r2SCAN meta-GGA run on CsCl-type ruthenium monoaluminide finished: λ = 0.389, electron mean free path (EMFP) at 300 K = 8.758 nm
GW (G0W0@LDA) run on BeTe (beryllium telluride) (space group F-43m, #216) finished: calculated lowest direct bandgap = 4.651 eV; vs expt.: smallest direct gap 4.1 eV (zinc blende, 300 K, optical reflection)